{"compound": "GeSi4C4Sn", "space_group": "I-4", "system": "+0.75% uniaxial strain along [001]", "method": "hybrid DFT (HSE06)", "calculated electronic band gap [eV]": 1.74}
{"compound": "rock-salt strontium selenide", "space_group": "Fm-3m", "system": "-2.4% biaxial strain in the (001) plane", "lab value": "unstrained SrSe (NaCl type, Fm-3m): smallest direct gap = 4.47 eV (single crystal, 2 K, direct gap at X point)", "method": "DSH", "calculated smallest direct gap [eV]": 4.217}